In on Nb's site in amorphous Ni60Nb40, mean over sites / DFT-r2SCAN (remark: not checked against measurements; a learned potential made the glass; only 2 sites gave a value; sites were chosen for an easy hop of the host's atom) / binding energy to a neighbouring Nb vacancy (positive if they attract): 0.06 eV / barrier to hop into a neighbouring Nb vacancy: 0.40 eV